Simulation summary

nitrogen vacancy near the Si3N4/GaN(1-100) interface, at a depth of 5.2 Å in amorphous Si3N4 from interface 2, 3-fold coordinated by Si by r2SCAN (remark: one site in one model; shallow levels aren't counted; its rebonding leaves an atom further out short of a bond) → stable charge state at the VBM of GaN 3 e, charge state with the lowest formation energy for EF at the CBM of GaN 1 e